First-principles data

(100) tetragonal TaW4Mo4 surface (space group I4/mmm), film thickness 4.7 Å; HSE06; workfunction: 3.8 eV
(11-20) rhombohedral CuHfNS surface (space group R-3m), film thickness 3.6 Å; HSE12; ionization energy: 6.0 eV